First-principles data

Task: estimate the BEEF-vdW on rev-vdW-DF2 geometries result for an ordered monolayer of the carboxylic acid C19H38O2 (R-COOH → RCOO* + ½ H2, R = octadecyl) on bare Mo(110) (4.77 molecules per nm², 1 per cell) (remark: not checked against measurements; a carboxylate has bent over, and binds through its carbon too).
Answer: energy of reaction per attached molecule starting from the unfunctionalised substrate and the gas (negative if downhill) -2.73 eV

Task: estimate the rev-vdW-DF2 result for an ordered monolayer of the carboxylic acid C13H26O2 (R-COOH → RCOO* + ½ H2, R = dodecyl) on bare Ta(110) (4.35 molecules per nm², 1 per cell) (remark: not checked against measurements; a carboxylate has bent over, and binds through its carbon too).
Answer: energy of reaction per attached molecule starting from the unfunctionalised substrate and the gas (negative if downhill) -4.19 eV and area-normalised energy of reaction between the uncoated substrate and the vapour (negative when exothermic) -18.2 eV/nm²

Q: What does BEEF-vdW on rev-vdW-DF2 geometries give for an ordered monolayer of the alcohol C8H18O (R-OH → RO* + ½ H2, R = octyl) on clean Cu(111) (3.64 molecules/nm², 1 per cell) (remark: not checked against measurements)?
A: The energy of reaction per attached molecule starting from the unfunctionalised substrate and the gas (negative if downhill) is -0.51 eV and the bare-substrate work function is 4.99 eV.

Task: estimate the r²SCAN+rVV10 on rev-vdW-DF2 geometries result for an ordered monolayer of the phosphonic acid C11H25O3P (R-PO(OH)2 → RPO3H* + H*, R = undecyl, H* on a surface anion) on bare (001) surface of the monoclinic polymorph of WO$_3$ (1.84 molecules/nm², 1 per cell) (remark: not checked against measurements; protons moved, so the layer isn't quite the equation's product).
Answer: energy of reaction per attached molecule starting from the unfunctionalised substrate and the gas (negative if downhill) -2.86 eV

Task: estimate the r²SCAN+rVV10 on rev-vdW-DF2 geometries result for an ordered monolayer of the phosphonic acid C12H27O3P (R-PO(OH)2 → RPO3* + H2, R = dodecyl) on clean Au(111) (3.92 molecules/nm², 2 per cell) (remark: not checked against measurements; without the herringbone reconstruction).
Answer: energy of reaction per attached molecule starting from the unfunctionalised substrate and the gas (negative if downhill) 0.23 eV and bare-substrate work function 5.30 eV

Task: estimate the BEEF-vdW on rev-vdW-DF2 geometries result for an ordered monolayer of the phosphonic acid C10H6F17O3P (R-PO(OH)2 → RPO3* + H2, R = 1H,1H,2H,2H-perfluorodecyl) on bare TiN(100) surface (3.74 molecules/nm², 2 per cell) (remark: not checked against measurements).
Answer: energy of reaction per attached molecule starting from the unfunctionalised substrate and the gas (negative if downhill) -3.47 eV and bare-substrate work function 3.14 eV

Task: estimate the BEEF-vdW on rev-vdW-DF2 geometries result for an ordered monolayer of the thiol C11H22S (R-SH → RS* + H*, R = undec-10-enyl, H* on a surface anion) on bare Cu2O(111) (3.23 molecules per nm², 1 per cell) (remark: not checked against measurements; a non-stoichiometric surface may be more stable; includes a rearrangement of the surface).
Answer: energy of reaction per attached molecule starting from the unfunctionalised substrate and the gas (negative if downhill) -2.23 eV

Q: What does r²SCAN+rVV10 on rev-vdW-DF2 geometries give for an ordered monolayer of the phosphonic acid C10H6F17O3P (R-PO(OH)2 → RPO3H* + H*, R = 1H,1H,2H,2H-perfluorodecyl, H* on a surface anion) on bare (001) surface of the monoclinic polymorph of HfO$_2$ (3.79 molecules/nm², 1 per cell) (remark: not checked against measurements; includes a rearrangement of the surface)?
A: The energy of reaction per attached molecule starting from the unfunctionalised substrate and the gas (negative if downhill) is -4.70 eV.